Calculated properties

DFT (r2SCAN) run on Ca3Rh7Zn2 [R-3m] finished: ρ × λ (worst axis) = 50.0 ×10⁻¹⁶ Ω m²